the H interstitial near the SiO₂/Si(001) interface (model 2) (bonded to 2 Si (charge +1) or 1 Si (charge -1), 0.4 Å into Si from interface 2) was studied in TASK (remark: one site in one model; a metastable level in HSE06; the same calculation in HSE06 missed its lab check), where its (0/-1) charge transition level above the Si VBM equals 0.53 eV.